At the r2SCAN level, rhombohedral ordered Ga0.5Al0.5Sb (R3m) (temperature: 300, carriers: holes, doping: 19) shows a mobility of holes at 300 K by AMSET along the second-best axis of 715 cm²/(V s), a share of polar phonons in the pure crystal's scattering of holes at 300 K of 76 %, a rate at which polar phonons scatter holes in the pure crystal at 300 K of 6.0 per ps, a mobility with 10¹⁹ holes per cm³ at 300 K by AMSET of 318 cm²/(V s), a conductivity with 10¹⁹ holes per cm³ at 300 K by AMSET of 510 S/cm and a peak power factor with holes at 300 K by AMSET along the best axis of 34.5 μW/(cm K²).